Simulation summary

crystal  system  method  remark  Al 2p3/2 relative binding energy (substrate line set to zero) [eV]
amorphous Al2O3 bearing 7.2 OH groups per square nanometer  surface Al atom (bonded to 5 O, and to N of the adsorbate; 1.8 Å below the adsorbate-free surface's top heavy atom) beside intact adsorbed W(NtBu)2(NMe2)2, adsorbate coverage of 0.45 per nm²  PBEsol ΔSCF on r2SCAN+rVV10 geometries  its lab check passed, but had no case like this; one small patch, and a learned potential made the glass; the surface is metastable, as it has a lower form; at best metastable, as a reacted form is lower  0.20